First-principles data

compound & case & functional & remark & median E$_a$ for permeation (highest transition state on the easiest route through the glass vs. the free gas, n = 5 cells) [eV] & migration barrier from the lowest-energy site to the highest saddle point on the most favorable path through the glass, median across 5 simulation cells [eV] \\
\hline
a-SiO$_2$ & one Xe atom & PBE0-D3(BJ) on r²SCAN+rVV10 geometries & not checked against measurements; a learned potential made the glass & 2.34 & 2.66 \\